Calculations on the (10-10) surface of Ag5Se (space group P-62m) (8.7 Å film) with DFT-HSE06 (remark: doubtful: it includes the strain energy of another functional's geometry) yield a surface energy σ of 0.56 J m-2.
With DFT-PBEsol, we obtain for HfZr2TiN2 (space group Amm2) (remark: without LO-TO splitting) a maximum zone-center phonon frequency (no LO-TO splitting) of 573 cm⁻¹.
With HSEsol+SOC, we obtain for monoclinic In₂Ag₄Au₃(100) surface (space group C2/m, #12) (film 8.8 angstroms in thickness) a vacuum work function of 4.26 eV.
With DFT-r2SCAN, we obtain for a free-standing 2D crystal of trigonal TiP₂O₆F₂ (space group P-3, #147) (2 layers thick) an IP of 8.70 eV.
With DFT-r2SCAN, we obtain for the Ru_V defect in A15 V₃Si (1 in every 24 substituted) a substitutional energy of -1.10 eV.
Calculations on Sb substituting for Te (site 3 of 6) in Cd4Zn3SeTe6 (space group R3m) (1 in 18) with DFT-HSE06 yield a computed E_gap (HOMO-LUMO) of 0.000 eV.
Calculations on hexagonal ZnAuRh₂Ba₄ (space group P-6m2, #187) with DFT-r2SCAN yield a V/N of 38.1 Å³/atom.
With PET-OMat-S+D3(BJ) (machine-learned potential), we obtain for the Se_P defect (4-fold site) in hexagonal AlCa₃Na₃P₄ (space group P6₃mc, #186) (1 in every 16 substituted) a substitutional energy of -0.97 eV.
Calculations on the Cu_Ru defect (site 2 of 3) in monoclinic Al₇Rh₂Ru₅ (space group P2/m, #10) (1 in every 10 substituted) with DFT-HSE06 yield a D(E) averaged from about 0.4 eV below to about 0.4 eV above EF of 0.261 states/eV per atom.
Calculations on tetragonal NiIr₂Zr (space group P4/mmm, #123) with DFT-HSE06 yield a D(E) averaged from about 0.4 eV below to about 0.4 eV above EF of 0.579 states/eV per atom.
Calculations on orthorhombic VB (space group Pnma, #62) with DFT-r2SCAN yield a formation enthalpy of -0.91 eV per atom. Measurements on VB (Cmcm) find a formation enthalpy of -138.49 kJ/mol, or -0.71768 eV/atom (298 K).
Calculations on rhombohedral PbSnSi₄CGe₅ (space group R3, #146) with PET-OMat-S (machine-learned potential) yield a formation enthalpy of 0.30 eV per atom.
Calculations on tetragonal Zn₃NbTi₂ (space group P4/mmm, #123) with DFT-PBEsol yield a D(E) averaged from about 0.4 eV below to about 0.4 eV above EF of 0.856 states/eV per atom.
With rVV10, we obtain for trigonal VWS₃Se (space group P3m1, #156) a D(E) averaged from about 0.4 eV below to about 0.4 eV above EF of 0.272 states/eV per atom, a degree of spin polarisation around EF of -33.45 % and a largest on-site spin moment of 0.796 μB.
Calculations on monoclinic Ni₈Co₄Fe(100) surface (space group C2/m, #12) (film 7.8 angstroms in thickness) with EAM (force field) yield a surface energy σ of 2.19 J m-2.
Calculations on monoclinic BiMnCuSe₃(010) surface (space group P2₁/m, #11) (film 7.9 angstroms in thickness) with DFT-HSE06 (remark: not the ground state) yield a largest on-site spin moment of 4.540 μB.